Crystal & Symmetry & Case & Method & Remark & Result \\
\hline
α-quartz SiO2 & - & phosphorus–magnesium defect pair (P_Si–Mg_Si), spin magnetic moments of 1 and 0 μB in charge states -2 and -3, respectively & HSE & one charge is never the lowest (negative U); the pair isn't bound at some charges; an unsure charge correction; one vibration describes it poorly; such barriers missed their lab check, and real ones can be far lower & classical barrier to electron trapping by the defect in charge state -2, from configuration-coordinate curves 0.56 eV; nonradiative electron capture barrier in the Marcus approximation, charge state -2 before capture 0.24 eV; Marcus barrier for valence-band hole capture by the -3 charge state 1.22 eV \\
wurtzite GaN & P63mc & S on N's site next to a vacancy of Ga, net spin 1 μB at charge -1 and 0 μB at charge -2 & DD-r2SCAN + one-dimensional multiphonon theory with HSE06 coupling & from an extrapolated curve; other routes probably dominate; such values missed their lab check badly, and real capture can be far faster & direct multiphonon-emission cross section for valence-band hole capture at 300 K, q = -2 1.9e-21 cm² \\
amorphous In-Ga-Zn oxide (In:Ga:Zn = 1:3:2) & - & O atom (bonded to 1 In and 2 Ga; 2.62 Å from the defect) at interstitial H (charge -1; as H on metal; nearest metals In at 1.8 Å, In at 2.3 Å, Ga at 2.4 Å, Ga at 2.7 Å and Ga at 3.1 Å) & HSE06 on r2SCAN geometries & such values missed their lab check; a learned potential made the glass; usually not the lowest form at this charge; includes a lasting rearrangement of the glass & ¹⁷O QCC (C_Q) -6.07 MHz \\
tetragonal SrTiO3 & I4/mcm & vacancy of Ti, net spin 1 μB at charge -1 and 0 μB at charge -2, in a metastable form at charge -2 & DD-r2SCAN & one charge is never the lowest (negative U); depends on the cell's size; may include a distortion of the host itself; such barriers missed their lab check, and real ones can be far lower & classical barrier to electron trapping by the defect in charge state -1, from configuration-coordinate curves 0.01 eV; nonradiative electron capture barrier in the Marcus approximation, charge state -1 before capture 0.01 eV; Marcus barrier for valence-band hole capture by the -2 charge state 0.04 eV \\
cobalt interstitial in amorphous Y2Si2O7 & - & q = 0, mean over supercells & HSE06 on r2SCAN geometries & not checked against measurements; a learned potential made the glass & barrier to diffuse 10 Å from its lowest-energy site 1.58 eV \\
S on N's site with added H near the interface of SiO2 on the polar faces of GaN & - & 3.9 Å into the GaN from interface 1, the Ga face, (0001), of GaN against SiO2 & HSE & one site in one model & net spin magnetic moment in charge state +2 0.00 μB \\
BAs & F-43m & Au on B's site at the As core of the 90° Shockley partial, Burgers vector 1/6⟨112⟩, line along ⟨110⟩, glide plane (111), core structure: glide set, with the double-period reconstruction, one defect per 13.5 Å of line & r²SCAN & not checked against measurements & bulk defect level (+1/0) above E_v 0.11 eV; bulk defect level (0/-1) above E_v 0.53 eV; bulk defect level (-1/-2) above E_v 1.12 eV \\
wurtzite ZnO & - & vacancy–silver defect pair (V_Zn–Ag_Zn), charge 0, spin 1/2, about Cs symmetry, nucleus: Zn with 4 O at 1.94 to 2.01 Å, 2.01 Å from the atom with the most spin & HSE & - & ⁶⁷Zn electric quadrupole coupling e²qQ/h 18.2 MHz; asymmetry parameter η 0.65; N↑ − N↓ in the atom's Voronoi cell 0.003 electrons; s-projected spin magnetization within the atom's PAW sphere -0.004 electrons; net p-electron spin within the atom's projector augmented-wave sphere -0.006 electrons; d-orbital spin population in the atom's PAW sphere 0.014 electrons \\
the reaction CHC(O)O* → CHCO* + O* on Ir(100) & - & - & r2SCAN+rVV10//rev-vdW-DF2 & not checked against measurements & ΔE_r (each adsorbed species calculated separately) 0.13 eV \\
As dangling bond with mixed Al/Ga/In back bonds (one of each) near the As-terminated In0.5Ga0.5As(001)/Al2O3 interface & - & 1.1 Å into the In0.5Ga0.5As from interface 1, the upper As-terminated (001) face of In0.5Ga0.5As against Al2O3, total charge 0, reaction: As-H + H2O → As-OH + H2 & r²SCAN & one path at one site in one model; an end point may not be fully relaxed; may include a change elsewhere in the stack; more than one step, with one saddle converged; the path dips below its end; not checked against measurements & back-reaction barrier, E_b,rev 0.60 eV \\
reaction CHC(CF3)O* + O* → CC(CF3)O* + OH* on the Rh(100) surface & - & - & optB88-vdW//rev-vdW-DF2 & the same calculation in rev-vdW-DF2 missed its lab check & E_a relative to separately adsorbed reactants 0.90 eV \\
the product complex of the gas-phase protolysis Ru(acac)2(CO)2 + HI → Ru(acac)I(CO)2 + Hacac & - & singlet; Hacac: acetylacetone (enol), acac: acetylacetonate & PW6B95-D3(BJ)//ωB97X-D3(BJ) & not checked against measurements & ΔH_298 with respect to the isolated reactants -77.4 kJ mol⁻¹ \\
solid Ta(C5H15N2Si)2Cl3 (C5H15N2Si has SMILES CN(C)[N-][Si](C)(C)C) & - & molecular crystal, space group P21/c, 8 formula units per primitive cell & PBE0-D4//rev-vdW-DF2 & the same calculation in rev-vdW-DF2 missed its lab check on differences between like compounds & sublimation energy at 0 K without ZPE 120.1 kJ mol⁻¹; molar enthalpy of sublimation at T = 298 K, taken as the electronic sublimation energy minus 2RT 115.2 kJ mol⁻¹; ΔE_disp (D4 part of the static sublimation energy) 120.5 kJ mol⁻¹ \\
hydroxyl-covered monoclinic HfO2(-111) with OH densities of 2.3 nm⁻² (terminal) and 2.3 nm⁻² (bridging) & - & surface Hf atom (bonded to 6 O, and to N of the adsorbate; 1.7 Å below the adsorbate-free surface's top heavy atom) beside intact adsorbed NH, coverage = 0.76/nm2 & r2SCAN ΔSCF on r2SCAN+rVV10 geometries & its lab check passed, but had no case like this; less sure for a transition metal in a compound & Hf 4f7/2 binding energy shift relative to the substrate peak -0.10 eV; ΔBE_initial(Hf 4f7/2) vs. substrate peak -0.25 eV; final-state term of ΔE_B(Hf 4f7/2) relative to the substrate peak 0.15 eV \\
gaseous SiH2(NEtMe) & - & name: (ethylmethylamido)dihydridosilicon & binary-encounter-Bethe (BEB) theory on G0W0 levels//ωB97X-D3(BJ) & not checked against measurements & Maxwellian EII rate coefficient at kT_e = 2 eV 7.1e-16 m³/s; Maxwellian EII rate coefficient at kT_e = 3 eV 4.3e-15 m³/s; Maxwellian EII rate coefficient at kT_e = 5 eV 2.4e-14 m³/s; Maxwellian EII rate coefficient at kT_e = 10 eV 1.2e-13 m³/s \\
the aqueous oxidation of the Ge-H bond of GeH2(GeH3)-H (a cluster model of germanium) by H2O2 with F⁻ & - & 3 further explicit waters, etchant at 1 mol/L, its parts already together, one-step oxidation & ωB97M-V/C-PCM//B3LYP-D4 & this method missed its lab check & G(reactant complex) − G(separated reactants) at 25 °C 38.0 kJ mol⁻¹; Gibbs energy ΔG of the post-reactive complex relative to the reactants at infinite separation (25 °C) -321.8 kJ mol⁻¹ \\